First-principles data

ωB97M-V//ωB97X-D3(BJ) predicts that the gas-phase dissociation P(OEt)⁺ → P⁺ + OEt (remark: not checked against measurements; a structure keeps a stray imaginary mode) has a ΔE of dissociation at 0 K of 5.96 eV.
ωB97M-V//ωB97X-D3(BJ) predicts that the fragmentation pathway [HfHCl]⁺ → HfCl + [H]⁺ (gas phase) (remark: not checked against measurements) has a ΔE of dissociation at 0 K of 9.06 eV.